1. NiRhF6 (R-3, no. 148): HSE06 calculated HOMO-LUMO gap 1.950 eV, largest atomic spin magnetic moment 1.798 μB
2. ST12 germanium, Nb_Ge defect (site 2 of 2), sublattice concentration 1/24: HSE06 calculated HOMO-LUMO gap 0.000 eV
3. kesterite copper zinc tin selenide: r2SCANh calculated HOMO-LUMO gap 0.641 eV
4. CoCNO2H5Cl2 (C2/c), neutral N vacancy, 48-atom cell: r2SCANh calculated HOMO-LUMO gap 0.587 eV, net spin magnetic moment per cell 11 μB, largest atomic spin magnetic moment 2.692 μB